First-principles data

| formula | symmetry | system | functional | remark | result |
|---|---|---|---|---|---|
| AlN (10-10) bearing one OH on every topmost Al atom and one H on every topmost N atom | - | recoil ejection of Al from the surface, T = 0 K, cell area A = 0.93 nm², outward recoil ⊥ surface, Al bound to 4 substrate N atoms, height −3.09 Å relative to the topmost atom | RPBE on r2SCAN geometries | not checked against measurements | energy to remove a neutral Al atom to infinity without relaxation 12.60 eV |
| Aurivillius-phase SrBi2Ta2O9 | Cmc21 | Be on Bi's site, in the growth that favours it most, with chemical potentials relative to the elements of -4.85 eV for Be and -1.73 eV for Bi | r2SCAN with HSE06 band edges | not checked against measurements | E_f(q = +3, E_F = E_VBM) -0.46 eV; E_f(q = +2, E_F = E_VBM) 0.67 eV; E_f(q = +1, E_F = E_VBM) 1.91 eV; E_f(q = -1, E_F = E_VBM) 3.95 eV; formation energy ΔE_f with the Fermi level at the center of the bandgap 2.07 eV |
| NiCl₂* + H* -> NiCl* + HCl* on Al/Ni-terminated NiAl(110), H precoverage 12.8 per nm² | - | cell cross-section 0.94 nm^2 | optB88-vdW//rev-vdW-DF2 | the same calculation in rev-vdW-DF2 missed its lab check on clean surfaces' barriers; the layer rearranges into a higher form than its reference, and a lower one may exist | barrier height from the separately adsorbed reactants 1.05 eV; transition-state energy relative to the separately adsorbed products 0.18 eV; ΔE_a,app (covered − clean), with gas-phase reference states -0.10 eV |
| interstitial Co atom in densified a-SiO₂ | - | -1 charge state, Fermi level at the middle of the gap, averaged over supercells using the most stable site in each | DFT-r2SCAN | not checked against measurements; the glass is a bond-switching model | formation energy in the Co-rich limit (bulk Co reference) 4.67 eV; solution energy with a gas-phase Co atom as reference 0.04 eV |
| diamond cubic Si | - | Pt_Si–Naᵢ complex, charge 0, spin 1/2, about C1 symmetry, nucleus: Si with 4 Si at 2.35 to 2.36 Å, 5.93 Å from the atom with the most spin | PBEsol on HSE06 geometries | the ground state is unsure | net spin within the atom's Voronoi cell 0.026 electrons |
| substitutional P on the Al site at the RuAl(110)/Ti(0001) coincidence interface | - | on the most compressed Al site, 1 solute/1.26 nm², 10:18 surface cells, twisted by 5.3°, Ti strained by -2.2% and -4.2% in plane | DFT-r2SCAN | not checked against measurements; an idealized interface, with no sites tried inside the Ti | solute segregation energy, referenced to a substitutional site in bulk RuAl (negative values favour segregation) 0.34 eV |
| 4H-SiC | - | P_C–P_Si complex, hexagonal C site plus cubic (k) Si site, M(q = +2) = 0 μ_B, M(q = +1) = 1 μ_B | DFT-HSE06 | one charge is never the lowest (negative U); the pair isn't bound at some charges | mass-weighted atomic displacement between the relaxed +2 and +1 charge states 1.42 amu^½ Å; ΔR_max between charge states +2 and +1 0.21 angstrom |
| gaseous Si(nPr)(OMe)3 | - | name: trimethoxy(propyl)silane | CCSD(T)//ωB97X-D3(BJ) | not checked against measurements | vertical IE 10.10 eV; adiabatic ionisation potential (AIP) 9.01 eV |
| Mo((CH3)3CN)2(N(CH3)2)2 adsorbed on Mo(321) precovered with 1.8 (CH3)3CN per nm² | - | cell cross-section 1.67 nm^2 | RPBE//rev-vdW-DF2 | the same calculation in rev-vdW-DF2 missed its lab check on clean surfaces; it may split as it lands; an adsorbed state may be short-lived | E_ads − E_ads(clean surface), positive if weaker 1.10 eV |
| amorphous form of In₂O₃ | - | O atom (neighbours In at 2.09 Å (which has 6 O), In at 2.12 Å (6 O), In at 2.19 Å (5 O); 3.82 Å from the defect) at interstitial H (charge -1; as H on metal; nearest metals In at 1.9 Å, In at 2.1 Å, In at 2.9 Å, In at 3.3 Å and In at 3.4 Å) | r2SCAN ΔSCF | not checked against measurements; a learned potential made the glass; usually not the lowest form at this charge; without the cell's charged background, about 0.2 eV higher per unit of positive charge | O 1s XPS binding energy shift vs. the mean over O atoms in the defect-free film -0.68 eV |
| metathesis reaction RhCl₃ + SiH(CH₃)₃ → RhHCl₂ + SiCl(CH₃)₃ in the gas phase | - | - | ωB97M-V//ωB97X-D3(BJ) | not checked against measurements; a ground state's spin is unsure | 298 K reaction enthalpy -139.0 kJ/mol; reaction Gibbs free energy (T = 100 °C, p = 1 bar) -145.0 kJ/mol; reaction Gibbs free energy (T = 200 °C, p = 1 bar) -146.8 kJ/mol; reaction Gibbs free energy (T = 300 °C, p = 1 bar) -148.7 kJ/mol; reaction Gibbs free energy (T = 400 °C, p = 1 bar) -150.6 kJ/mol |
| polar orthorhombic (Pca21) ZrO₂ with Ho on 12.5% of the cation sites and compensating vacancies on 3.12% of the O sites | - | zero pressure, one Zr₂₈Ho₄O₆₂ SQS | HSE06 on r2SCAN+rVV10 geometries | not checked against measurements; a more distorted form of the stress-free polar phase is lower; 4f levels left out | theoretical VBM–CBM gap (counting any defect levels) 4.95 eV |